Task: estimate the HSE06+D3 result for HP1-SiS2 (space group P2_1/c, no. 14).
Answer: theoretical direct gap Eg,dir 4.534 eV and hole effective mass mh* harmonically averaged over directions 1.569 m₀

Q: What does mBEEF give for tetragonal V2N (space group P4_2/mnm, no. 136)?
A: The ΔHf is -0.92 eV atom⁻¹.
When V2N (P-31m) is measured, the formation enthalpy is -264.5 kJ/mol, or -0.9138 eV/atom (298 K).